First-principles data

HSE predicts that C2H10Cr2N2O7 (#15) has a calculated min. direct gap of 4.28 eV and a calculated band gap with SOC of 4.23 eV.

r²SCAN gives Sc3IrAg (#63) a DOS(EF) (with SOC) of 0.57 per eV per atom.

r²SCAN+rVV10 predicts that Ba3AsCl3 (#221) has a nearest-neighbour Ba–As distance of 3.21 Å and a nearest-neighbour Ba–Cl distance of 3.21 Å.

r²SCAN predicts that La5CO4 (#71) has an interband contribution to ε2 at 0.5 eV of 24, an interband contribution to ε2 at 0.75 eV of 12, an interband contribution to ε2 at 1 eV of 6.2, an interband contribution to ε2 at 1.25 eV of 3.9, an interband contribution to ε2 at 1.5 eV of 3.4 and an interband contribution to ε2 at 2 eV of 3.3.

r²SCAN+U predicts that Ba2YFe3O8 (P4/mmm) has a modulus of rigidity of 74.9 GPa, a Young's modulus of 192 GPa, a Poisson ratio (ν) of 0.28, a calculated density of 6.00 g/cm^3, an incompressibility K of 139 GPa and a universal elastic anisotropy (AU) of 0.71.

r²SCAN+rVV10 shifted to the HSE06 gap gives C16H18O8Zn (#5) a photon energy hν at the 1 per micron onset of direct absorption of 4.95 eV, a calculated absorption onset relative to the band gap of 0.08 eV, a photon energy hν at the 10 per micron onset of direct absorption of 4.97 eV, a direct contribution to the absorption coefficient at 589 nm of 0.00 per μm and a maximum theoretical PV efficiency for a 0.5-micrometer-thick absorber (direct absorption only) of 0.0 %.

r²SCAN gives Pd2Au2Sn (#74) an average partial charge on palladium by Bader partitioning of -0.16 e, an average partial charge on gold by Bader partitioning of -0.27 e and an average partial charge on tin by Bader partitioning of 0.87 e.

r²SCAN+rVV10 predicts that Sr2GaAlTe5 (#36) has an occupation n_4s per Ga atom of 1.1, a mean energy of the filled gallium 4s states measured from the valence band edge of -6.96 eV, an occupation n_4p per Ga atom of 1.9, an occupation n_3p per Al atom of 1.8, an occupation n_5s per Te atom of 1.7 and a mean energy of the filled tellurium 5s states measured from the valence band edge of -10.69 eV.

r²SCAN gives Sc4SnGe2 (#122) an occupation n_4s per Ge atom of 1.5, an occupied Ge 4s band centre relative to EF of -8.59 eV, an occupation n_4p per Ge atom of 3.4 and an occupied Ge 4p band centre relative to EF of -2.38 eV.

r²SCAN gives YScW4 (F-43m) an occupation n_4d per Y atom of 2.2, an occupied Y 4d band centre relative to EF of -1.59 eV, an occupation n_3d per Sc atom of 1.7, an occupied Sc 3d band centre relative to EF of -1.20 eV, an occupation n_5d per W atom of 5.0 and an occupied W 5d band centre relative to EF of -1.92 eV.

r²SCAN predicts that SrCaInN (Cmcm) has a reflectivity at 450 nm of 41 %, a reflectivity at 550 nm of 39 %, a reflectivity at 633 nm of 36 % and a reflectivity at 650 nm of 37 %.

r²SCAN gives Co2HfGe (#63) a Néel temperature of 625 K, a magnetic transition temperature from mean-field theory (MFT) of 884 K, a paramagnetic Curie–Weiss temperature of -375 K, a total magnon bandwidth W_mag of 578 meV, a largest spin-wave velocity of 130 km/s and a lowest magnon velocity of 75 km/s.